Computed values

Q: What does DFT-r2SCAN give for Pb4TiO6 (Cc)?
A: The bulk over shear modulus is 2.07, the longitudinal sound speed is 2.63 km/s, the transverse sound speed is 1.43 km/s, the mean sound speed is 1.59 km/s, the Debye temperature is 178 K and the minimum lattice thermal conductivity is 0.43 W/(m K).

Q: What does DFT-r2SCAN give for Ca₈Pt₂Ag (No. 8) (remark: metallic, and in good metals electrons carry most of the heat)?
A: The bulk over shear modulus is 2.75, the longitudinal sound speed is 3.23 km/s, the transverse sound speed is 1.60 km/s, the mean sound speed is 1.79 km/s, the Debye temperature is 170 K and the minimum lattice thermal conductivity is 0.36 W/(m K).